Q: What does RPBE give for the (10-10) surface plane of Sn2CuAu (space group P-3m1, no. 164) (film thickness 7.3 Å)?
A: The E_surf is 0.65 J/m^2.

Q: What does PW91 give for Al incorporated on the Si sublattice (Al_Si) (site 8 of 8) in Ti4TaHf3Si8 (space group Pm, no. 6) (x_Al = 12.5%)?
A: The D(E) averaged from about 0.4 eV below to about 0.4 eV above E_F is 0.392 states/eV per atom.

Q: What does PET-OMat-S (machine-learned potential) give for the (100) surface plane of Ge2Si5C (space group I-4, no. 82) (film thickness 7.9 Å)?
A: The E_surf is 1.34 J/m^2.

Task: estimate the r²SCAN result for ZrTiNiSi3 (space group Amm2).
Answer: D(E) averaged from about 0.2 eV below to about 0.2 eV above E_F 0.695 states/eV per atom

Q: What does HSE give for SnHfGe2Si4O16 (space group C2, no. 5) (remark: doubtful: it includes the strain energy of another functional's geometry)?
A: The alloy formation enthalpy from the C2 parent compounds SnGeSi2O8 and HfGeSi2O8 is 0.449 meV per atom.

Task: estimate the GGA-PBEsol result for a neutral Ne interstitial (Ne_i) in defect chalcopyrite In2HgTe4 (35-atom supercell).
Answer: maximum change in position of a host atom 0.259 Å

Task: estimate the r²SCAN result for P incorporated on the Si sublattice (P_Si) (site 1 of 5) in Ge7Si5 (space group R3, no. 146) (sublattice concentration 1/10).
Answer: unit-cell parameter a 6.802 Å, lattice constant c 19.33 Å, average distance from the dopant site to its 4 nearest neighbors 2.383 Å and relative change in volume per atom -0.082 %

Task: estimate the r2SCAN+D3(BJ)-ATM result for P incorporated on the C sublattice (P_C) in AlTi3C (space group R-3m, no. 166) (sublattice concentration 1/7).
Answer: D(E) averaged from about 0.4 eV below to about 0.4 eV above E_F 0.695 states/eV per atom